DFT results

The (110) surface of IrCuB (Fdd2) was studied in DFT (r2SCAN), where its electron work function equals 4.74 eV.
Within DFT (r2SCAN), the (11-20) intermetallic BaPt3Cu2 surface (#191) is found to have an electron work function of 3.91 eV.
Within DFT (r2SCAN), the (112) intermetallic Rh2HfGa surface (#139) is found to have an electron work function of 4.38 eV.
Within DFT (r2SCAN), the (10-12) surface plane of scandium zirconium antimonide (Sc3Zr2Sb3) (#193) is found to have an electron work function of 3.65 eV.
the (114) intermetallic ZrIn3 surface (#139) was studied in DFT (r2SCAN), where its electron work function equals 4.09 eV.
Within rev-vdW-DF2, the (31-1) ScTeSe4 surface (#12) is found to have an electron work function of 5.53 eV.
the (10-11) NiAs-type vanadium phosphide surface (#194) was studied in r2SCAN+rVV10, where its electron work function equals 4.24 eV.
The (131) surface of Hf3GeN (Cmcm) was studied in DFT (r2SCAN), where its electron work function equals 3.78 eV.
Within DFT (r2SCAN), the (221) intermetallic Nb6RuZn surface (#200) is found to have an electron work function of 3.78 eV.
Within DFT (r2SCAN), the (11-1) intermetallic Fe3Pt7 surface (#12) is found to have an electron work function of 5.24 eV.
The (102) surface plane of InSb (indium antimonide) (#129) was studied in r2SCAN+rVV10, where its electron work function equals 4.60 eV. Experimentally, InSb (F-43m) has a work function of 4.77 eV (300 K, photoelectric emission).
Within DFT (r2SCAN), the (103) intermetallic Sc5Pd3 surface (#123) is found to have an electron work function of 3.62 eV.
The (112) surface plane of molybdenum rhodium silicide (MoRhSi) (#62) was studied in DFT (r2SCAN), where its electron work function equals 4.73 eV.
The (111) surface of L12 HfAl3 (Pm-3m) was studied in DFT (r2SCAN), where its electron work function equals 4.40 eV.
Within DFT (r2SCAN), the (311) intermetallic Y3Pt5Cu2 surface (#127) is found to have an electron work function of 3.82 eV.
Within DFT (r2SCAN), the (11-26) intermetallic Ac3Rh2 surface (#167) is found to have an electron work function of 2.73 eV.